Within HSE06 hybrid DFT, Cs2MoOBr5 [I4mm] is found to have a unit cell dimension a of 7.730 angstrom, a cell length c of 10.90 angstrom, a mass per unit volume of 3.963 g cm⁻³, a mean nearest-neighbour (NN) spacing of 2.667 angstrom and a shortest interatomic distance d_min of 1.656 angstrom.
Within PET-MAD-S 1.6 (machine-learned potential), the (010) surface of TaRuSi [Pnma] (7.7 Å film) is found to have a surface energy σ of 3.04 J m⁻².
Within DFT (PBEsol), a (110) thin film of SrFeN2 (about 9 Å thick (on the ordered crystal's own axes)) is found to have a near-Fermi-level density of states (DOS, window half-width ≈ 0.2 eV) of 0.628 states/eV per atom.
Nb_Pt (11-fold site) in Pt2Ge [P31m] (1 in 18) was studied in DFT (PBEsol), where its near-Fermi-level density of states (DOS, window half-width ≈ 0.4 eV) equals 0.341 states/eV per atom.
Bi substituting for Sn (site 3 of 5) in SiSn [C2] (1 in 15) was studied in SevenNet-l3i5 (machine-learned potential), where its substitution energy E_sub equals 0.52 eV.
Within r2SCAN meta-GGA, the (11-20) surface plane of ordered In0.5Al0.5Sb [R3m] (9.0 Å film) is found to have a mean nearest-neighbour (NN) spacing of 2.707 angstrom, a z_max − z_min of the slab's atomic positions of 7.644 angstrom and a shortest interatomic distance d_min of 2.659 angstrom.
InAl2AsSb2 [Imm2] was studied in DFT (PBEsol), where its average volume per atom equals 28.6 Å³/atom.
B5P2AsSb2 [Imm2] was studied in PET-OMAD-S+D3(BJ) (machine-learned potential), where its ΔHf equals 0.04 eV per atom.